AgAuCr<sub>2</sub>Se<sub>4</sub> [P-6m2] was studied in HSE, where its electronic permittivity equals 8.49, its refractive index equals 2.91, its birefringence equals 0.075, its reflectance below the gap equals 0.239 and its electronic polarisability equals 30.9 Å³ per formula unit.